MgZn3O4(010) (space group Cmcm, no. 63), 7.8 Å film by PBEsol → E_vac − E_VBM 4.91 eV
NbWMo2C2(001) (space group P2_1, no. 4), 6.1 Å film by SevenNet-l3i5 (machine-learned potential) → surface energy σ 2.86 J m-2
cinnabar-type HgSe (space group P3_221, no. 154), Si_Se, 3.7% Si by r²SCAN+D3(BJ) → lattice constant a 4.298 Å, lattice parameter c 9.766 Å, ⟨d⟩ from the doped site to its 2 NNs 2.453 Å, per-atom volume change ΔV/V0 -0.835 %
Y2GaSi2 (space group P4/mbm, no. 127), Cu_Ga, 1 in 6 by r²SCAN+rVV10 → DOS near EF (about ±0.4 eV) 0.324 states/eV per atom
SrZn2, (10-11) film, about 14 Å thick, with Ba for the outermost Sr by HSE06 → DOS near EF (about ±0.2 eV) 0.810 states/eV per atom
Pd5AuAl6 (space group P2/m, no. 10), neutral Au_Pd (site 2 of 3), 24-atom cell, from the pure elements by LDA (remark: doubtful: it includes the strain energy of another functional's geometry) → E_form 0.92 eV
SiN2 (space group Pa-3) by PBEsol → strong-absorption onset (α = 10 μm⁻¹) 6.010 eV, reflectance (589 nm) 17.26 %, n at 589 nm 2.421, Im(ñ) at 589 nm 0.000, n at 193 nm 3.202, Im(ñ) at 193 nm 0.311
NbFeSe2 (space group P2_1/c, no. 14) by HSE06+D3(BJ) (remark: doubtful: it includes the strain energy of another functional's geometry) → heat of formation -0.61 eV atom⁻¹